Calculated properties

ZrAg4Te3S (space group Cm, no. 8) was studied in DFT (PBEsol), where its hole effective mass m_h* harmonically averaged over directions equals 0.761 m0, its isotropic shear modulus μ (Hill approximation) equals 17.63 GPa, its Young's modulus (Voigt–Reuss–Hill average) equals 47.12 GPa, its Poisson's ratio (Hill) equals 0.337 and its polycrystalline longitudinal sound velocity equals 3.348 km/s. Within SOGGA, BiSbS2O2 (space group Cmcm, no. 63) is found to have an enthalpy of formation of -0.84 eV atom⁻¹. Within PET-OMat-S (machine-learned potential), CuRhIr2 (space group Pmm2, no. 25) (remark: without LO-TO splitting) is found to have a top zone-centre optical mode of 226 cm-1. Within MS2, Al2RuZr (space group Cmcm, no. 63) (remark: doubtful: it includes the strain energy of another functional's geometry) is found to have an enthalpy of formation of -0.52 eV atom⁻¹.